DFT results

We ran r2SCAN+rVV10 on the reaction Mo(CO)5* + H2 → Mo(CO)5(H2) (which leaves the surface) on β-Si3N4(0001) with 6.0 OH and 6.0 NH per nm², carrying the product of Mo(CO)6 → Mo(CO)5* + CO (in-plane cell area 1.50 nm²) (remark: the saddle may be that of another motion; the slab has a lower form) and found that its Mo–H separation at the saddle point for the bond that forms is 3.15 angstrom, its Mo–O separation at the saddle point for the bond that breaks is 3.47 angstrom, its lower limit of the transition-state imaginary frequency is 124 cm⁻¹ and its zero-point correction to the activation energy measured from the separated reactants is 0.05 eV.